DFT results

PET-OMat-S (machine-learned potential) run on BaRhSO6 (P312), +1.5% shear strain between [0001] and [11-20] finished: strain energy per atom = 0.256 meV atom⁻¹, shear stress τ = 0.430 GPa
EAM (force field) run on Fe3Co4Pd (Pm), +1.5% biaxial strain in the (001) plane, other dimensions held finished: strain energy per atom = 6.305 meV atom⁻¹, average in-plane normal stress (+ tensile, − compressive) = 5.538 GPa
GGA-PBEsol run on scheelite-type strontium tungstate, -1.5% uniaxial strain along [110] finished: strain energy per atom = 1.124 meV atom⁻¹, σ (uniaxial, tension positive) = -1.483 GPa
MACE-MPA-0 (machine-learned potential) run on Mn5In (Cmmm), +2% uniaxial strain along [010] finished: strain energy per atom = 1.262 meV atom⁻¹, σ (uniaxial, tension positive) = 1.597 GPa
r2SCAN+D3(BJ) run on C5N4 (R3c), +4.5% shear strain between [1-100] and [11-20] finished: strain energy per atom = 0.896 meV atom⁻¹, shear stress τ = 0.441 GPa
rVV10 run on HfZr3Se12 (Cm), -1.5% uniaxial strain along [010] finished: strain energy per atom = 2.002 meV atom⁻¹, σ (uniaxial, tension positive) = -1.740 GPa
PET-OMat-S (machine-learned potential) run on CdHgS2 (Pna21), -1.5% biaxial strain in the (001) plane finished: strain energy per atom = 3.242 meV atom⁻¹, average in-plane normal stress (+ tensile, − compressive) = -1.310 GPa
PET-MAD-S 1.6 (machine-learned potential) run on Cu2GaAlO4 (P-3m1), +1.6% biaxial strain in the (0001) plane finished: strain energy per atom = 5.341 meV atom⁻¹, average in-plane normal stress (+ tensile, − compressive) = 4.977 GPa
GGA-PBEsol run on InAl3Sb2As2 (R3m), -0.75% biaxial strain in the (0001) plane finished: strain energy per atom = 1.153 meV atom⁻¹, average in-plane normal stress (+ tensile, − compressive) = -0.905 GPa
r2SCAN+D3(BJ) run on Au2ClF3 (C2), +3.6% shear strain between [001] and [010] finished: strain energy per atom = -0.756 meV atom⁻¹, shear stress τ = -0.079 GPa
r²SCAN run on Ag5Au2 (I4/mmm), -2% biaxial strain in the (100) plane (remark: doubtful) finished: strain energy per atom = 8.535 meV atom⁻¹
GGA-PBEsol run on Pt3In2 (P63/mmc), -3% uniaxial strain along [1-100] finished: strain energy per atom = 12.41 meV atom⁻¹, σ (uniaxial, tension positive) = -7.252 GPa
HSE06+D3 run on alpha-carbon monoxide, -1.2% uniaxial strain along [001] (remark: doubtful: the cell may not be fully relaxed) finished: strain energy per atom = 0.959 meV atom⁻¹, σ (uniaxial, tension positive) = 0.181 GPa
PET-OMAD-S (machine-learned potential) run on In3PAsSb (Pm), -1% biaxial strain in the (001) plane finished: strain energy per atom = 1.940 meV atom⁻¹, average in-plane normal stress (+ tensile, − compressive) = -1.073 GPa
MACE-MPA-0 (machine-learned potential) run on AgCu (R-3m), -0.75% uniaxial strain along [0001] finished: strain energy per atom = 0.351 meV atom⁻¹, σ (uniaxial, tension positive) = -0.978 GPa
GGA-PBEsol run on PuRh2Si2 (I4/mmm), +3% biaxial strain in the (100) plane, other dimensions held (remark: not the ground state; doubtful) finished: strain energy per atom = 30.13 meV atom⁻¹
PET-OMAD-S (machine-learned potential) run on Ca2CrP3 (P-1), -1% biaxial strain in the (001) plane finished: strain energy per atom = 0.887 meV atom⁻¹, average in-plane normal stress (+ tensile, − compressive) = -0.762 GPa
EAM (force field) run on Co2Pt2NiAl (C2/m), +3% uniaxial strain along [001], other dimensions held finished: strain energy per atom = 9.356 meV atom⁻¹, σ (uniaxial, tension positive) = 7.575 GPa
GGA-PBEsol run on BaSrNH (Cm), +2% biaxial strain in the (010) plane finished: strain energy per atom = 3.462 meV atom⁻¹, average in-plane normal stress (+ tensile, − compressive) = 1.431 GPa
PET-OMat-S (machine-learned potential) run on V5Co (Cmmm), -0.75% biaxial strain in the (001) plane finished: strain energy per atom = 1.061 meV atom⁻¹, average in-plane normal stress (+ tensile, − compressive) = -1.787 GPa
r²SCAN run on BaCu2O2 (I41/amd), +3% biaxial strain in the (001) plane, other dimensions held finished: strain energy per atom = 11.38 meV atom⁻¹, average in-plane normal stress (+ tensile, − compressive) = 3.780 GPa
vdW-DF-cx run on Ge2SeTe, sheet, +1.5% biaxial strain in its plane finished: strain energy per atom = 3.152 meV atom⁻¹, average in-plane stress (tensile positive) = 0.767 N/m
PET-OMAD-S+D3(BJ) (machine-learned potential) run on C31H19N3 (Cc), -0.5% biaxial strain in the (001) plane finished: strain energy per atom = -0.029 meV atom⁻¹, average in-plane normal stress (+ tensile, − compressive) = -0.045 GPa
PET-MAD-S 1.6+D3(BJ) (machine-learned potential) run on ruthenium tetroxide (C2/c), +2% biaxial strain in the (001) plane, other dimensions held finished: strain energy per atom = 1.239 meV atom⁻¹, average in-plane normal stress (+ tensile, − compressive) = 0.603 GPa
PET-OMAD-S+D3(BJ) (machine-learned potential) run on C2H8ClN5O (P-1), -4.5% uniaxial strain along [001] finished: strain energy per atom = 1.687 meV atom⁻¹, σ (uniaxial, tension positive) = -0.867 GPa
r²SCAN run on In3AlP2Sb2 (Amm2), +2% uniaxial strain along [100], other dimensions held finished: strain energy per atom = 3.577 meV atom⁻¹, σ (uniaxial, tension positive) = 1.982 GPa
r²SCAN run on Sc4FeAl3 (P4/mmm), +2.4% biaxial strain in the (001) plane (remark: doubtful) finished: strain energy per atom = 6.906 meV atom⁻¹
PET-OMat-S (machine-learned potential) run on Ba5V5O14 (P-3m1), +1% biaxial strain in the (0001) plane finished: strain energy per atom = 1.755 meV atom⁻¹, average in-plane normal stress (+ tensile, − compressive) = 1.806 GPa
MACE-MPA-0 (machine-learned potential) run on Ga2AsSb (R3m), +1% biaxial strain in the (10-10) plane finished: strain energy per atom = 1.598 meV atom⁻¹, average in-plane normal stress (+ tensile, − compressive) = 0.951 GPa
PET-OMat-S (machine-learned potential) run on niobium disulfide, isolated sheet, +2% uniaxial strain in its plane, at right angles to a shortest lattice vector, other dimensions held finished: strain energy per atom = 3.253 meV atom⁻¹, σ2D (uniaxial, tensile positive) = 1.507 N/m
r²SCAN run on Cs2Hg2Br2I3Cl (Pm), +1.6% uniaxial strain along [001] finished: strain energy per atom = 0.165 meV atom⁻¹, σ (uniaxial, tension positive) = 0.091 GPa
GGA-PBEsol run on Ca2Ir4InGe3 (P-4m2), -3.6% uniaxial strain along [001], other dimensions held finished: strain energy per atom = 15.87 meV atom⁻¹, σ (uniaxial, tension positive) = -8.194 GPa